DFT results

DFT (LDA) predicts that Sc2YInO6 [R3] has a me* of 0.52 m0.

DFT-PBEsol predicts that Cs3RbO2 [R-3m] has a me* of 0.35 m0.

DFT-PBE gives Cs2SnBrClI4 [I4mm] (remark: doubtful: the gap is so narrow that the bands may be inverted) a me* of 0.29 m0.

DFT (LDA) predicts that GeC2Si3N8 [Pm] has a me* of 0.55 m0.

rev-vdW-DF2 predicts that W2S3Se [Pm] (remark: doubtful) has a me* of 0.55 m0.

DFT-PBEsol gives Pb6S5Se [P2/m] (remark: doubtful) a me* of 0.14 m0.

DFT-PBE gives LuGaO3 [R3c] a me* of 0.35 m0.

DFT-PBEsol gives Cu2InAlO4 [P-3m1] a me* of 0.53 m0.

rev-vdW-DF2 predicts that a sheet of BN [P-6m2] (1 layer) has a me* of 0.95 m0.

DFT-r2SCAN gives Cs3LaLu2S6 [C2/m] (remark: doubtful) a me* of 0.51 m0.

WC predicts that MgCdZn2O4 [I-42m] has a me* of 0.17 m0.

DFT-PBEsol predicts that LaYLuScO6 [R3] has a me* of 0.58 m0.

DFT-PBEsol predicts that K2Y2S3O [Pm] (remark: doubtful) has a me* of 0.58 m0.

rSCAN gives SnGeSi2O8 [Pm] a me* of 0.36 m0.

DFT-PBE predicts that vacancy-ordered double perovskite Rb2PtI6 has a me* of 0.40 m0.

DFT (LDA) gives Ga6TeSe3S2 [Cm] a me* of 0.12 m0.

DFT-PBE predicts that a nanosheet of WSSe [P3m1] (1 ML) has a me* of 0.32 m0.

r2SCAN+rVV10 gives a sheet of GeCrTe3 [R-3] (2 layers) a me* of 0.32 m0.

DFT (LDA) gives a nanosheet of SnGeSe2 [Pmc21] (3-layer slab) a me* of 0.45 m0.

DFT-PBEsol predicts that Ge2SnSiO8 [Immm] has a me* of 0.25 m0.

DFT (LDA) predicts that Sr2Bi2O4BrCl [Amm2] has a me* of 0.60 m0.

DFT (LDA) gives Na4SeSO8 [F222] a me* of 0.65 m0.

AM05 gives In5GaAs2P4 [P1] a me* of 0.04 m0.

PBE+D3(BJ) predicts that a nanosheet of ZnPS3 [C2/m] (2-layer slab) has a me* of 0.24 m0.